r2SCAN+rVV10//rev-vdW-DF2 run on MoH2(cyclo[C(CHCH3)CHCHCHCH])(EtCp) adsorbed on Mo(110) (remark: the same calculation in rev-vdW-DF2 missed its lab check) finished: formation energy (against Mo(s), CH4(g) and H2(g)) = 10.38 eV
PBEsol at r2SCAN's lattice run on monoclinic ZrO2, complex of an oxygen monovacancy and hydrogen in an interstitial position, charge +1, at a 3-fold site of O, C1 symmetry (remark: the H fills the vacancy) finished: mean distance from H to 3 Zr neighbours (for the defect's H) = 2.175 Å
ωB97X-D3(BJ) run on gaseous Fe(CO)4, name: tetracarbonyliron (remark: a ground state's spin is unsure) finished: zero-point energy = 0.876 eV
r2SCAN run on amorphous InGaZnO4, O atom (bonded to 2 In, 1 Ga and 1 Zn; 3.86 Å from the defect) at an O vacancy (charge +2; the missing O was bonded to 1 In and 3 Zn; nearest metals Zn at 2.0 Å, Zn at 2.1 Å, In at 2.3 Å, Zn at 2.6 Å and In at 3.2 Å) (remark: such values missed their lab check; a learned potential made the glass) finished: quadrupole coupling C_Q of ¹⁷O = 1.49 MHz, field-gradient asymmetry η = 0.52
r2SCAN run on bcc W(100) with one adsorbed O atom per cell, 161 Å² surface cell (remark: not checked against measurements; the bare face reconstructs in this cell) finished: fraction of reflected electrons that keep their in-plane wavevector = 0.74, fraction of electrons reflected into another band = 0.32
HSE06-D3(BJ)//r2SCAN+rVV10 run on methylated amorphous SiO2 (a model of SiOCH), with 2.8 Si-CH3 and 1.4 OH per nm², reaction O-H* + CoCp2 → O-Co(C5H5)* + CpH (CoCp2 = bis(cyclopentadienyl)cobalt) at a full inhibitor layer of (dimethylamino)trimethylsilane (bound by SiMe3(NMe2) + H* → SiC3H9* + C2H7N; 0.7 per nm²), 1.45 nm² cell (remark: not checked against measurements; its electronic state is in doubt; one patch of a glass that a learned potential made; the slab may have a lower form) finished: reaction energy (from the separated reactants to the separated products) = 1.28 eV
PBEsol run on polar orthorhombic (Pca21) Hf0.5Zr0.5O2 with Bi on 12.5% of the cation sites and compensating vacancies on 3.12% of the O sites, stress-free, one quasi-random Hf14Zr14Bi4O62 cell, uniform polarization reversal with the polar and spacer layers swapping roles (remark: not checked against measurements) finished: switching barrier = 29.5 meV per formula unit, energy of the reversed state relative to the start, with the dopants left in place = 20.6 meV per formula unit, spontaneous polarization (half the charge switched along c) = 40.4 μC/cm²
r2SCAN run on Al (space group Fm-3m), slip by 1/2[1-10] on (111) (remark: not checked against measurements) finished: unstable stacking fault energy (relaxed only along the normal) = 464 mJ/m², fraction of the slip at the energy's maximum (relaxed only along the normal) = 0.5, greatest restoring stress (relaxed only along the normal) = 5.37 GPa
transition-state theory on rev-vdW-DF2//r2SCAN+rVV10 run on pristine Ru(0001), tricarbonyl(2,3-dimethylbutadiene)ruthenium adsorbed on a full inhibitor layer of butanal (bound by butanal → C4H7O* + ½ H2; 3.8 per nm²), less one molecule per cell,, 1.57 nm² cell, gas at 10 Pa (remark: not checked against measurements; it binds more strongly between the inhibitors; with estimated vibrations) finished: log10 of the equilibrium fractional coverage by the intact molecule, ignoring reactions (250 °C) = -9.2
r2SCAN run on amorphous phase of In-Ga-Zn-O with 5:1:3 cation stoichiometry, O atom (bonded to 3 In and 1 Zn; 3.47 Å from the defect) at interstitial H (charge +1; as a hydroxyl; nearest metals In at 2.3 Å, In at 2.5 Å, In at 2.6 Å, Ga at 2.6 Å and In at 3.2 Å) (remark: not checked against measurements; a learned potential made the glass; without the cell's charged background, about 0.2 eV higher per unit of positive charge; with the core hole its sign may differ) finished: initial-state O 1s binding-energy shift (relative to its element's mean in the defect-free film) = 0.17 eV, initial-state O 1s binding-energy shift (relative to the same atom without the defect) = 0.08 eV
HSE06 run on zinc blende SiGe (space group F-43m), tin incorporated on the germanium sublattice, an ordered alloy, in its lowest form at each charge (remark: the same atoms are lower as another defect; not checked against measurements) finished: change in formation energy at a hydrostatic volume change of -1.5% (charge 0) = 85 meV, change in formation energy at a hydrostatic volume change of +1.5% (charge 0) = -82 meV, change in formation energy at -2% biaxial strain in the (001) plane (charge 0) = 146 meV, change in formation energy at +2% biaxial strain in the (001) plane (charge 0) = -141 meV, change in formation energy at -1% strain under uniaxial stress along [110] (charge 0) = 35 meV, change in formation energy at +1% strain under uniaxial stress along [110] (charge 0) = -34 meV
r2SCAN run on amorphous In-Ga oxide (In:Ga = 3:1), metal atom (of those within 4 Å) whose 1s level changes most at an O vacancy (charge +2) (remark: such values missed their lab check, which had only other elements; a learned potential made the glass; some sites include a lasting rearrangement of the glass) finished: size of the quadrupole coupling C_Q of ¹¹⁵In (mean over 12 sites where that is In) = 232 MHz, size of the quadrupole coupling C_Q of ¹¹⁵In (lowest of 12 sites where that is In) = 92 MHz, size of the quadrupole coupling C_Q of ¹¹⁵In (highest of 12 sites where that is In) = 412 MHz, scatter (1σ) of the size of the quadrupole coupling C_Q of ¹¹⁵In (over 12 sites where that is In) = 99 MHz, size of the quadrupole coupling C_Q of ¹¹⁵In (mean over the 7 sites where it's bonded to 5 O) = 251 MHz, size of the quadrupole coupling C_Q of ¹¹⁵In (mean over the 3 sites where it's bonded to 6 O) = 128 MHz